{"formula": "Al substitution for Si at the (112)[1-10] symmetric tilt GB in C11b-type WSi2", "case": "replacing Si at the most open boundary site, coverage of one solute atom per 0.82 nm²", "xc": "r2SCAN meta-GGA", "remark": "not checked against measurements", "energy of the segregated solute minus that of the solute on a substitutional site in bulk WSi2 [eV]": -0.05}